DFT results

At the PBEsol level, CaMg2Ir (Cmcm) shows a density of states within about 0.4 eV of the Fermi level of 0.431 states/eV per atom.
At the TM level, tetragonal Ca-Nb-Ir compound CaNb2Ir2 (I4/mmm) shows a density of states within about 0.4 eV of the Fermi level of 0.524 states/eV per atom.
At the vdW-DF-cx level, the Cu_Cr defect in monoclinic lanthanum chromium carbide (La2Cr2C3) (C2/m) (sublattice concentration 1/8) shows a density of states within about 0.4 eV of the Fermi level of 0.686 states/eV per atom.
At the HSE06 level, a neutral Zn-on-Pd antisite in YPd4Zn8 (C2/m) (26-atom cell) shows a density of states within about 0.4 eV of the Fermi level of 0.359 states/eV per atom.
According to LDA, the Cr_Co defect in orthorhombic sodium cobalt selenide (Na2CoSe2) (Ibam) (sublattice concentration 1/6) (remark: not the ground state) has a density of states within about 0.4 eV of the Fermi level of 0.722 states/eV per atom, a spin polarisation near the Fermi level of -30.96 %, a net spin moment of the cell of 12.3 μB and a largest spin moment on one atom of 1.950 μB.
According to r2SCAN, the Hf_Zr defect in rhombohedral ZrInSeS (R3m) (sublattice concentration 1/7) (remark: doubtful: the cells may differ in a second way, such as a distortion that only some of them made, so their differences needn't come from the stated change) has a density of states within about 0.4 eV of the Fermi level of 0.381 states/eV per atom.
According to r2SCAN, hexagonal titanium molybdenum nitride (TiMo7N8) (P-6m2) has a density of states within about 0.4 eV of the Fermi level of 0.394 states/eV per atom.
According to r²SCAN+SOC, the neutral V_Pd defect in rhombohedral Pd-Au-Zn compound PdAu2Zn2 (R-3m) (cell size N_atoms = 35) has a density of states within about 0.4 eV of the Fermi level of 0.247 states/eV per atom.
At the v2-sregTM level, C substituting for N (site 2 of 7) in Cr2Ti3Hf2N7 (R3m) (14.3% C) shows a density of states within about 0.4 eV of the Fermi level of 0.342 states/eV per atom, a spin polarisation near the Fermi level of 2.55 %, a net spin moment of the cell of 4.671 μB and a largest spin moment on one atom of 2.410 μB.
According to r²SCAN+SOC, a neutral W-on-V antisite in Nb2VWC3 (R3m) (28-atom cell) has a density of states within about 0.4 eV of the Fermi level of 0.374 states/eV per atom.
At the OFR2 level, hexagonal scandium oxide (Sc3O) (P6_3/mcm) shows a density of states within about 0.4 eV of the Fermi level of 1.056 states/eV per atom.
According to GAM, the neutral V_Si defect in ThCr2Si2-type SrCo2Si2 (I4/mmm) (cell size N_atoms = 25) (remark: doubtful: it relaxed to a cell whose proportions differ from the given one's by over 8%) has a density of states within about 0.4 eV of the Fermi level of 0.711 states/eV per atom.
According to r²SCAN+D3(BJ), tetragonal Ba2La4Sb3O2 (I4/mmm) has a density of states within about 0.4 eV of the Fermi level of 0.419 states/eV per atom.
According to PBEsol, the neutral Cu_Ru defect in tetragonal ruthenium copper oxide (Ru2CuO6) (P4_2/mnm) (cell size N_atoms = 36) has a density of states within about 0.4 eV of the Fermi level of 0.605 states/eV per atom.
According to HSE06, the B_C defect (next to 3 Ti and 3 W) in rhombohedral zirconium tungsten titanium carbide (Zr2WTi2C5) (R3m) (sublattice concentration 1/20) has a density of states within about 0.4 eV of the Fermi level of 0.165 states/eV per atom.
According to PBEsol, the C_N defect (site 3 of 3) in hexagonal hafnium molybdenum nitride (Hf2MoN3) (P-6m2) (sublattice concentration 1/24) has a density of states within about 0.4 eV of the Fermi level of 0.541 states/eV per atom.
According to HSE06, a neutral Mg vacancy (next to 3 Ag, 1 Mg and 12 Zn) in Mg3AgZn8 (P3m1) (36-atom cell) has a density of states within about 0.4 eV of the Fermi level of 0.206 states/eV per atom.
At the r2SCAN level, Ni substituting for Pd in Pd3Au3Ga2 (P-62m) (1 in 9) shows a density of states within about 0.4 eV of the Fermi level of 0.385 states/eV per atom.
At the PBEsol level, the neutral V_In defect in hexagonal Zr4InSiC2 (P-6m2) (cell size N_atoms = 32) shows a density of states within about 0.4 eV of the Fermi level of 0.441 states/eV per atom.
According to PBEsol, Sc3Pd2Zn7 (C2/m) has a density of states within about 0.4 eV of the Fermi level of 0.759 states/eV per atom.
At the HSE06 level, the neutral V_In defect in tetragonal U-Rh-In compound U2Rh2In (P4/mbm) (cell size N_atoms = 30) shows a density of states within about 0.4 eV of the Fermi level of 0.596 states/eV per atom, a spin polarisation near the Fermi level of 17.77 %, a net spin moment of the cell of 26.32 μB and a largest spin moment on one atom of 1.941 μB.
According to PBEsol, monoclinic Sr-Al-In compound Sr4AlIn3 (Pm) has a density of states within about 0.4 eV of the Fermi level of 0.578 states/eV per atom and a highest zone-centre vibration of the computed cell of 243.6 cm⁻¹.
At the PBEsol level, monoclinic niobium molybdenum carbide (Nb2Mo16C9) (C2) (middle dopant pair) shows a density of states within about 0.4 eV of the Fermi level of 0.596 states/eV per atom and an interaction energy of the pair (negative for attraction) of -0.025 eV.
According to LAK, rhombohedral Be-Nb compound Be3Nb (R-3m) has a density of states within about 0.4 eV of the Fermi level of 0.257 states/eV per atom.
At the AM05 level, the Ag_Au defect (next to 2 Au, 2 In and 6 Ni) in monoclinic Ni-Au-In compound Ni2Au2In (C2/c) (sublattice concentration 1/12) shows a density of states within about 0.4 eV of the Fermi level of 0.670 states/eV per atom.
At the r2SCAN level, tetragonal Y8Ge5Te (I-4) shows a density of states within about 0.4 eV of the Fermi level of 0.665 states/eV per atom.
According to r²SCAN+rVV10+SOC, a neutral Pd vacancy (site 5 of 7) in PtPd14Bi (Amm2) (32-atom cell) has a density of states within about 0.4 eV of the Fermi level of 1.387 states/eV per atom.
At the PBEsol level, the Pb_Al defect in tetragonal lanthanum aluminum oxide (La3Al2O7) (I4/mmm) (sublattice concentration 1/8) shows a density of states within about 0.4 eV of the Fermi level of 0.132 states/eV per atom.
According to r2SCAN, a neutral Se vacancy (4-fold site) in SrAg5Se4 (Immm) (30-atom cell) has a density of states within about 0.4 eV of the Fermi level of 0.269 states/eV per atom.
According to PBEsol, monoclinic Ge4Si9C (Cm) has a density of states within about 0.4 eV of the Fermi level of 0.078 states/eV per atom, a shear modulus (Hill average) of 61.67 GPa, a Young's modulus (Hill average) of 151.2 GPa, a Poisson's ratio (Hill average) of 0.226, a Vickers hardness (empirical estimate) of 9.312 GPa and a longitudinal speed of sound in a polycrystal of 7.071 km/s.
According to HSE06, rhombohedral zirconium titanium nitride (Zr3Ti4N7) (R-3m) has a density of states within about 0.4 eV of the Fermi level of 0.308 states/eV per atom.
According to HSE06, monoclinic lanthanum palladium telluride (LaPd6Te2) (Cm) has a density of states within about 0.4 eV of the Fermi level of 0.388 states/eV per atom.